Simulation summary

When wurtzite GaN with 33.3% Gd on the cation sublattice ((0001) film at 0% biaxial strain, one quasi-random Ga32Gd16N48 cell, uniform polarization reversal through the layered hexagonal structure) is calculated with r2SCAN+rVV10 (remark: this method missed its lab check; real films switch at far lower fields), the E_c (intrinsic, max. path slope, forward) is 30.4 MV/cm and the backward-switching intrinsic E_c, from the steepest gradient of the energy–polarization path is 30.8 MV/cm.
When an In atom (bonded to 6 O at 2.09 to 2.34 Å) in amorphous In-Zn oxide (In:Zn = 5:1) (defect-free, quenched sample 5) is calculated with r2SCAN (remark: such values missed their lab check, which had only other elements; a learned potential made the glass), the ¹¹⁵In quadrupolar coupling constant C_Q is -146 MHz and the EFG tensor asymmetry is 0.29.
We ran r2SCAN ΔSCF on r2SCAN+rVV10 geometries on a surface Ga atom (bonded to 3 O, and to I of the adsorbate; 0.2 Å above the adsorbate-free surface's top heavy atom) beside reacted SiH2I2 (split into SiH2 (on O) and 2 × I (on Ga)) on clean (010) surface of β-Ga2O3 (coverage 0.73 per nm²) (remark: its lab check passed, but had no case like this; the surface is metastable, as it has a lower form; other products may be lower) and found that its Ga 2p3/2 binding energy shift relative to the substrate peak is -0.25 eV, its initial-state contribution to the Ga 2p3/2 core-level shift relative to the substrate peak is 0.07 eV and its core-hole screening contribution to the Ga 2p3/2 BE shift relative to the substrate signal is -0.32 eV.
We ran LAK on r2SCAN geometries on an H atom (of a hydroxyl; nearest O at 0.975 and 2.03 Å; its O has In at 2.10 Å (which has 5 O), Zn at 2.14 Å (4 O), Zn at 2.23 Å (4 O)) at interstitial H (charge +1; as a hydroxyl; nearest metals Zn at 2.3 Å, Zn at 2.6 Å, In at 2.7 Å, Ga at 2.7 Å and Zn at 2.7 Å) in InGaZnO4 (amorphous, quench rate = 270 K/ps) (remark: such values missed their lab check, which had only other elements; a learned potential made the glass) and found that its ²H QCC (C_Q) is 0.266 MHz and its EFG tensor asymmetry is 0.06.
We ran r2SCAN on an In atom (bonded to 6 O; 3.69 Å from the defect) at an O vacancy holding one H (charge +1; as H on metal; the missing O was bonded to 1 In, 1 Ga and 2 Zn; nearest metals Ga at 1.8 Å, Zn at 2.2 Å, In at 2.5 Å, Zn at 2.9 Å and Ga at 3.2 Å) in a-InGaZnO (In:Ga:Zn = 1:1:2) (remark: not checked against measurements; a learned potential made the glass; without the cell's charged background, about 0.2 eV higher per unit of positive charge; with the core hole its sign may differ) and found that its initial-state In 1s core-level binding energy shift relative to the In average in the defect-free film is -0.09 eV and its ΔE_B(In 1s, initial state) with respect to the same site in the defect-free cell is 0.13 eV.
When the transition state of the gas-phase silylation Mo(CH2CHCH2)Cp(CO)2 + Si2Cl6 → Mo(SiCl3)Cp(CO)2 + SiCl3CH2CHCH2 (singlet path) is calculated with ωB97X-D3(BJ), the modulus of the imaginary frequency ω‡ is 76 1/cm, the d(H–Si) of the additional bond between the reactants is 2.63 Å, the Mayer bond order of the additional H–Si bond between the two reactants is 0.15 and the Hirshfeld charge of the first reactant fragment is 0.57 e.
When P at the Al position in GaAlSb2 (P-4m2, #115) (an ordered alloy) is calculated with r2SCAN+rVV10, the phosphorus Bader net charge at a total defect charge of +2 is -0.54 e, the phosphorus Bader net charge at a total defect charge of +1 is -0.43 e and the phosphorus Bader net charge at a total defect charge of 0 is -0.33 e.
We ran HSE06 on F on O's site next to F on O's site in alpha-quartz GeO2 (P3121) (in its lowest form at each charge) (remark: the pair may not be bound; not checked against measurements) and found that its lowest principal value of the defect elastic dipole, q = -2, Fermi energy at the valence-band maximum (expansion positive) is -6.2 eV, its P_2 (principal elastic dipole components ordered P_1 ≤ P_2 ≤ P_3, positive = expansive), q = -2, E_F = E_VBM is 1.3 eV and its elastic dipole tensor, max. principal value (q = -2, E_F at VBM, > 0 for expansion) is 2.5 eV.